Simulation summary

## In4Al4P4Sb3As (space group R3m), -1% biaxial strain in the (0001) plane
DFT-PBE results
lowest zone-center optical phonon frequency (negative if imaginary): 44.87 cm^-1